[r2SCAN+D3(BJ)-ATM] monoclinic K2Na2ThO4 (C2/m), (001) face, 14.2 Å thick layer: electron affinity = 0.74 eV
[HSEsol] monoclinic copper(II) tetracyanidoborate (C2/m), ultrathin sheet, 2-layer: electron affinity = 6.23 eV
[HSE12] trigonal MgPb2Se3 (P-3m1), (10-10) face, 7.2 Å thick layer: electron affinity = 3.50 eV
[GGA-PBEsol] monoclinic Hg3S2Se (Cc), (010) face, 19.0 Å thick layer: electron affinity = 5.25 eV